Calculated properties

Mg4Pd5Au in P4/mmm; r²SCAN+SOC (remark: doubtful: it includes the strain energy of another functional's geometry); ΔHf -0.62 eV/atom
Nb2W3Mo4 in P-3m1; HSE06 hybrid DFT (remark: doubtful: it includes the strain energy of another functional's geometry); ΔHf -0.11 eV/atom
tetragonal VRhNiZn in P4mm; DFT (PBEsol); ΔHf -0.31 eV/atom
FrAt in Pm-3m; r2SCAN meta-GGA; ΔHf -1.76 eV/atom
orthorhombic Sc₂Zn₃Si in Fmmm; r2SCAN meta-GGA; ΔHf -0.52 eV/atom
monoclinic Ni₄Au₂CuAgPb₈ in C2/m; MACE-MPA-0 (machine-learned potential); ΔHf 0.06 eV/atom
monoclinic Ag₂AlGaS₂Te₂ in C2; DFT (PBEsol); ΔHf -0.41 eV/atom
monoclinic LaTaO₄ in P2/c; BLYP (remark: doubtful: it includes the strain energy of another functional's geometry); ΔHf -3.41 eV/atom
orthorhombic In₃Al₂B₃P₈ in P222; MS2; ΔHf -0.16 eV/atom
HfMoN in P4/nmm; MS-B86bl (remark: doubtful: it includes the strain energy of another functional's geometry); ΔHf -1.10 eV/atom
tetragonal Na₂CdGeO₄ in I4̄; HSE06 hybrid DFT (remark: doubtful: it includes the strain energy of another functional's geometry); ΔHf -1.64 eV/atom
trigonal RhPd in P3̄m1; DFT (PBEsol); ΔHf 0.07 eV/atom
cubic VRh₃ in Pm3̄m; DFT-LDA (remark: doubtful: it includes the strain energy of another functional's geometry); ΔHf -0.38 eV/atom
tetragonal SrPd₂Si₂ in I4/mmm; r²SCAN-L (remark: doubtful: it includes the strain energy of another functional's geometry); ΔHf -0.68 eV/atom
Bi2Ge3O9 in P63/m; DFT (PBEsol); ΔHf -1.57 eV/atom
cubic MgRh₃B in Pm3̄m; LAK; ΔHf -0.42 eV/atom
Sc3Cu3Se4S2 in Cm; DFT-LDA (remark: doubtful: it includes the strain energy of another functional's geometry); ΔHf -1.20 eV/atom
Sc2SbSe in Pnma; DFT-LDA (remark: doubtful: it includes the strain energy of another functional's geometry); ΔHf -1.37 eV/atom
CuCd2AlSe4 in I-4; MACE-MPA-0 (machine-learned potential); ΔHf -0.63 eV/atom
monoclinic BaSrZr₂As₄O₁₆ in C2/m; HSE06 hybrid DFT; ΔHf -2.32 eV/atom
tetragonal SrNi₂Si₂N in I4/mmm; DFT (PBEsol); ΔHf -0.84 eV/atom
orthorhombic Fe₃CoNi₁₂ in Amm2; HSE06 hybrid DFT (remark: doubtful: it includes the strain energy of another functional's geometry); ΔHf -0.19 eV/atom
HT-TiPtGe in Pnma; BEEF-vdW (remark: doubtful: it includes the strain energy of another functional's geometry); ΔHf -0.72 eV/atom
hexagonal Sc₂AsSe in P6₃/mmc; LAK (remark: doubtful: it includes the strain energy of another functional's geometry); ΔHf -1.59 eV/atom
monoclinic SnWMoSe₆ in Cm; PET-OMat-S (machine-learned potential) (remark: doubtful: it includes the strain energy of another functional's geometry); ΔHf -0.32 eV/atom
tetragonal Sr₂CaAu₂ in P4/mbm; BLYP (remark: doubtful: it includes the strain energy of another functional's geometry); ΔHf -0.82 eV/atom
MgCd7Si4 in P-43m; PET-OMAD-S (machine-learned potential); ΔHf 0.14 eV/atom
Sc2HfPd3Ge3 in Amm2; PET-MAD-S 1.6 (machine-learned potential); ΔHf -0.94 eV/atom
monoclinic Nb₂WS₆ in C2/m, free-standing 2D crystal, 1L; r²SCAN+D3(BJ); ΔHf -0.99 eV/atom
orthorhombic PdAu₅Cu₈ in Cmmm; DFT-LDA (remark: doubtful: it includes the strain energy of another functional's geometry); ΔHf 0.00 eV/atom
Sc3Sn4Si in P-6; OFR2 (remark: doubtful: it includes the strain energy of another functional's geometry); ΔHf -0.41 eV/atom
monoclinic Sn₂GeSiO₈ in C2; r2SCAN meta-GGA (remark: doubtful: it includes the strain energy of another functional's geometry); ΔHf -1.93 eV/atom